Calculated properties

Compound; Space group; System; Theory; Remark; Result
ring-opening step cyclo[C(CC)CCHCHCH]* → CCHCHCHCCC* on Al/Ni-terminated NiAl(110); -; -; rev-vdW-DF2; not checked against measurements; energy of reaction with all species adsorbed separately 0.63 eV
loss of a C atom from CCHCCHC* to the Rh(111) surface, leaving CHCCHC* + C*; -; -; RPBE//rev-vdW-DF2; -; activation energy from the adsorbed reactant 1.21 eV
RhSi; Pnma; (110) surface, outer planes as cut: Si/Si/Rh/Rh at depths of 0.0/0.4/0.8/0.9 Å, axes: 5.6 × 3.1 × 6.4 Å; optB88-vdW//rev-vdW-DF2; not checked against measurements; vacuum work function 4.8 eV
the aqueous cleavage of the Si-Br bond of SiH2(SiH3)-Br (a cluster model of silicon after a halogen's etch) by HF2⁻; -; 3 further explicit waters, etchant at 1 mol/L, associative path; ωB97M-V/SMD//B3LYP-D4; "this method missed its lab check; rough, as its top isn't a saddle"; "Δ‡G at 25 °C (greatest increase from the reactants or any preceding local minimum) 31.4 kJ/mol; log10 of the Eyring rate constant per bond (s⁻¹) at 25 °C and 1 M etchant 7.3"